{"compound": "TiNbO₄", "space_group": "No. 65", "system": "under uniaxial strain of +2% in the [001] direction", "method": "PBE", "lattice parameter a [angstrom]": 6.649, "unit-cell parameter b [angstrom]": 6.767, "lattice parameter c [angstrom]": 3.047, "mass density [g/cc]": 4.960, "average nearest-neighbor distance [angstrom]": 2.012, "smallest first-neighbour distance of oxygen [angstrom]": 2.003}